DFT results

DD-PBE0 on HSE06 geometries predicts that the N-Ta pair (NO–TaZr) in m-ZrO$_2$ (charge -1, spin 1/2, on the O site with 4 Zr at a mean 2.21 Å, about C1 symmetry, nucleus: Zr with 6 O at 2.07 to 2.32 Å and 1 N at 2.19 Å, 3.26 Å from the atom with the most spin) (remark: hardly checked against measurements for such a metal; the isotropic part is numerically unsure by about 3 MHz; the isotropic part lacks core polarization) has an isotropic ⁹¹Zr HFCC of 13.7 MHz.